NH3 adsorbed on Mo(110) precovered with 7.1 F per nm², 1.12 nm² cell; rev-vdW-DF2; shortest bond from adsorbate N to surface Mo 2.30 Å; longest N-H bond length within the adsorbate 1.03 Å